When SrMgAu10 (Pmmm) is calculated with r²SCAN, the plasma energy is 5.29 eV, the rms Fermi velocity ⟨v_F²⟩^(1/2) is 9.07 ×10⁵ m/s, the resistivity–mean free path product (ρλ) is 16.8 ×10⁻¹⁶ Ω m², the plasma frequency along the direction where it is lowest is 4.32 eV, the ħω_p (max) is 6.32 eV and the ρ × λ (best axis) is 12.7 ×10⁻¹⁶ Ω m². When CaAgZn$_2$F$_8$ (I-4m2) is calculated with r²SCAN, the energy offset ΔE to the next same-spin valence band is 0.23 eV. We ran r²SCAN on Y$_6$Ag$_2$S (P2$_1$/c) and found that its total magnetic moment per atom is 0.18 μB/atom. We ran r²SCAN on BaRhAl2 (Cmcm) and found that its absorptive part of the interband relative permittivity at 3 eV is 7.1 and its absorptive part of the interband relative permittivity at 5 eV is 5.7. When Zr3Cu4Ga4 (Immm) is calculated with r²SCAN, the EFG V$_{zz}$ (Cu) is -1.81 ×10²¹ V/m², the asymmetry parameter η of the Cu EFG tensor is 0.09, the magnitude of C$_Q$(Cu) is 9.62 MHz and the highest zero-field quadrupole resonance frequency of the Cu nuclei is 4.82 MHz. We ran r²SCAN on YCoAl2 (Cmcm) and found that its absorptive part of the interband relative permittivity at 3 eV is 12 and its absorptive part of the interband relative permittivity at 5 eV is 7.9. We ran r2SCAN+rVV10 on KNdSiSe$_4$ (P2$_1$) and found that its ΔE$_f$ is -1.45 eV per atom. We ran r2SCAN+rVV10 shifted to the HSE06 gap on KTlCu2Br4 (I222) and found that its static index of refraction (electronic only) is 2.00, its high-frequency dielectric constant is 4.01, its refractive index at 589 nm is 2.08, its optical anisotropy Δn in the long-wavelength limit is 0.031, its refractive-index anisotropy at 589 nm is 0.015 and its Abbe number is 17. When Au$_2$SbSe (R-3m) is calculated with r²SCAN, the Re(ε) at 633 nm is -12 and the dielectric loss factor ε″ at 633 nm wavelength is 20. When Ca$_2$In$_2$S$_5$ (P-3m1) is calculated with r2SCAN+rVV10, the B/G ratio is 2.45, the speed of longitudinal sound waves is 4.35 km/s, the v$_t$ is 2.24 km/s, the mean acoustic wave velocity is 2.51 km/s, the Debye temperature θ$_D$ is 255 K and the minimal lattice thermal conductivity (k$_{min}$) is 0.58 W/m-K. When LuMn$_2$Si$_2$ (I4/mmm) is calculated with r²SCAN, the 450 nm reflectance is 47 %, the 550 nm reflectance is 49 %, the 633 nm reflectance is 51 % and the 650 nm reflectance is 51 %. When CaBiSbO$_6$ (P-31c) is calculated with r²SCAN, the basal-plane hole effective mass is 9.8 m_0 and the m$_h$* along c is 2.5 m_0. When Sc2PdIn (P4/mmm) is calculated with r²SCAN, the L* is 70, the CIELAB a* is 1, the yellowness (b*) is 6 and the C*$_{ab}$ is 6. When CaZnSb$_2$ (Pnma) is calculated with r2SCAN+rVV10, the magnitude of C$_Q$(Zn) is 3.82 MHz and the highest zero-field quadrupole resonance frequency of the Zn nuclei is 1.14 MHz. We ran r²SCAN on HfTiV$_2$Ge$_2$ (I4mm) and found that its size of the spin moment per vanadium atom with spin-orbit interaction included is 0.96 Bohr magnetons. When Sc2Co3Zn (P63/mmc) is calculated with r²SCAN, the magnitude of C$_Q$(Co) is 9.79 MHz, the highest zero-field quadrupole resonance frequency of the Co nuclei is 2.09 MHz, the EFG V$_{zz}$ (Zn) is -5.26 ×10²¹ V/m², the asymmetry parameter η of the Zn EFG tensor is 0.00, the magnitude of C$_Q$(Zn) is 15.5 MHz and the highest zero-field quadrupole resonance frequency of the Zn nuclei is 4.65 MHz. When K$_3$CeP$_2$S$_8$ (P2$_1$/c) is calculated with r2SCAN+rVV10, the μ_Ce is 0.98 Bohr magnetons. When C14H14CdCl2N2O4 (P-1) is calculated with r2SCAN+rVV10 shifted to the HSE06 gap, the refractive index at 589 nm in a direction 27° from the b axis is 1.59, the 589 nm refractive index along an indicatrix axis inclined at 21° to a is 1.89 and the refractive index at 589 nm at 25° to the c axis is 2.07. When cadmium(II) sulfide (CdS) (R3m) is calculated with r2SCAN+rVV10, the average QTAIM charge of Cd is 0.93 e and the average QTAIM charge of S is -0.93 e. When the 99Ru Mössbauer spectrum of Fr$_3$Ru$_2$O$_8$ (R-3m) is calculated with r²SCAN, the isomer shift at Ru nuclei with respect to a metallic Ru absorber is 0.60 mm/s, the nuclear quadrupole coupling constant of ruthenium is 0.49 mm/s, the EFG V$_{zz}$ (Ru) is 6.38 ×10²¹ V/m² and the asymmetry parameter η of the Ru EFG tensor is 0.00. When Cs$_4$Pr$_3$DyS$_8$ (R-3m) is calculated with r2SCAN+rVV10 shifted to the HSE06 gap (remark: 4f levels left out), the energy at which direct absorption first reaches 1 per micrometre is 3.33 eV, the theoretical blueshift of the absorption onset from the bandgap is 0.36 eV, the energy at which direct absorption first reaches 10 per micrometre is 3.54 eV, the absorption coefficient at 589 nm from direct transitions is 0.00 per μm and the theoretical maximum power conversion efficiency of a 0.5 μm thick solar cell from direct absorption is 2.0 %. We ran HSE06 on MoO(PO$_4$) (P-1) and found that its largest sphere-integrated Mo moment magnitude is 0.42 Bohr magnetons. We ran r2SCAN+U on K$_2$NpCl$_6$ (C2/m) and found that its first-neighbor distance r(Np–Cl) is 2.61 Å and its first-neighbor distance r(K–Cl) is 3.14 Å. When the 119Sn Mössbauer spectrum of NiAgSn$_2$ (P-3m1) is calculated with r²SCAN, the Sn Mössbauer isomer shift with respect to CaSnO$_3$ or SnO$_2$ is 1.98 mm/s, the ΔE$_Q$(Sn) is -0.77 mm/s, the EFG V$_{zz}$ (Sn) is 9.33 ×10²¹ V/m² and the asymmetry parameter η of the Sn EFG tensor is 0.00.